We ran r2SCAN on hexagonal SnZnN2 (P-6m2) (remark: doubtful: it includes the strain energy of another functional's geometry) and found that its formation energy is 0.74 eV per atom.
We ran PBE+D3(BJ) on CuS2 (P63/mmc) and found that its formation energy is 0.05 eV per atom.
When rhombohedral ordered GaP0.2Sb0.8 (R3m) is calculated with SCAN (remark: doubtful: it includes the strain energy of another functional's geometry), the formation energy is -0.15 eV per atom.
When InGaAl2O6 (Pm) is calculated with PBE+D3(BJ) (remark: doubtful: it includes the strain energy of another functional's geometry), the formation energy is -2.10 eV per atom.
We ran RPBE on orthorhombic NiGe (Pmmn) (remark: doubtful: it includes the strain energy of another functional's geometry) and found that its formation energy is -0.18 eV per atom.
We ran LDA on hexagonal Zr2GeO3 (P-6m2) and found that its formation energy is -2.34 eV per atom.
When InAs (cubic, F-43m) is measured, the formation enthalpy is -58 kJ/mol. When InAs (P63/mmc) is calculated with PBEsol, the formation energy is -0.01 eV per atom.
When cubic ordered Mg0.5Zn0.5Sc2O4 (F-43m) is calculated with PBEsol (remark: doubtful: it includes the strain energy of another functional's geometry), the formation energy is -3.16 eV per atom.
We ran LDA on rhombohedral ordered CdGe0.5Si0.5O3 (R3) (remark: doubtful: it includes the strain energy of another functional's geometry) and found that its formation energy is -2.08 eV per atom.
When CdSiTe2 (P-6m2) is calculated with LDA, the formation energy is 0.13 eV per atom.
We ran PET-OMat-S (machine-learned potential) on trigonal Ge2Sc2Te5 (P-3m1) (P-3m1 ordering, 14% unlike pairs) (remark: doubtful: it includes the strain energy of another functional's geometry) and found that its formation energy is -0.69 eV per atom.
We ran MACE-MPA-0 (machine-learned potential) on cubic YBO3 (Pm-3m) and found that its formation energy is -2.40 eV per atom.
When TiCrN2 (Imma) is calculated with PET-OMat-S (machine-learned potential), the formation energy is -1.10 eV per atom.
When tetragonal Ni2PtCo2Fe5 (P4mm) is calculated with rSCAN (remark: doubtful: it includes the strain energy of another functional's geometry), the formation energy is -0.13 eV per atom.
We ran LAK on hexagonal Nb5N6 (P6_3/mcm) (remark: doubtful: it includes the strain energy of another functional's geometry) and found that its formation energy is -1.24 eV per atom.
When hexagonal ZnCr4GeC2 (P-6m2) is calculated with LDA (remark: doubtful: it includes the strain energy of another functional's geometry), the formation energy is -0.11 eV per atom.
When tetragonal AgCoLaSi2 (I-4m2) is calculated with PET-OMat-S (machine-learned potential), the formation energy is -0.46 eV per atom.
When orthorhombic CaCsBr2I (Pmma) is calculated with AM05, the formation energy is -2.17 eV per atom.
We ran optB88-vdW on hexagonal AlRu3HfN3 (P-6m2) and found that its formation energy is -0.45 eV per atom.
We ran PBE+U on monoclinic V2Ag2Na3F13 (C2/m) and found that its formation energy is -2.66 eV per atom.
We ran PBEsol on hexagonal CoTiGe (P-62m) and found that its formation energy is -0.67 eV per atom.
We ran SevenNet-l3i5 (machine-learned potential) on YAlGe (I41md) and found that its formation energy is -0.63 eV per atom.
When trigonal TiCaO2Se (P3m1) is calculated with r2SCAN (remark: doubtful: it includes the strain energy of another functional's geometry), the formation energy is -2.71 eV per atom.
We ran rev-vdW-DF2 on rhombohedral NiBrI (R3m) and found that its formation energy is -0.50 eV per atom.
When HgPbSe2 (P3m1) is calculated with LAK (remark: doubtful: it includes the strain energy of another functional's geometry), the formation energy is -0.26 eV per atom.
When WMoSeTe3 (P3m1) is calculated with MS2 (remark: doubtful: it includes the strain energy of another functional's geometry), the formation energy is -0.29 eV per atom.
We ran LDA on monoclinic ordered TiSe1.5S0.5 (Cm) and found that its formation energy is -1.33 eV per atom.
When orthorhombic ZnLiF3 (Pnma) is calculated with LDA, the formation energy is -2.82 eV per atom.
Experimentally, HgO (P3221) has a formation enthalpy of -90.18 kJ/mol (trigonal, 298.15 K). We ran vdW-DF-C09 on HgO (P3221) and found that its formation energy is -0.79 eV per atom.
When CdZn3S2Te2 (Amm2) (Ima2 order) is calculated with PBE (remark: doubtful: it includes the strain energy of another functional's geometry), the formation energy is -0.55 eV per atom.
We ran PBEsol on tetragonal WTaSi2 (P4/mmm) and found that its formation energy is 0.25 eV per atom.
We ran PBEsol on orthorhombic ordered Cu3Sn0.5Ge0.5 (Pmm2) and found that its formation energy is -0.02 eV per atom.